Computed values

[r2SCAN+rVV10] Tl3PaI2Br6 [C2/m]: mean Bader basin volume (Tl) = 34.4 Å³, mean Bader basin volume (Pa) = 19.0 Å³, mean Bader basin volume (I) = 56.7 Å³, mean Bader basin volume (Br) = 38.1 Å³
[r²SCAN] MoIr2Al8 [Immm]: reflectance (450 nm) = 42 %, reflectance (550 nm) = 43 %, reflectance (633 nm) = 43 %, reflectance (650 nm) = 43 %
[r²SCAN] TiCrIrAl [F-43m]: volume = 14.1 Å³ per atom
[r2SCAN+rVV10] CuSnOS [P4/nmm]: reflectance (450 nm) = 19 %, reflectance (550 nm) = 12 %, reflectance (633 nm) = 9 %, reflectance (650 nm) = 11 %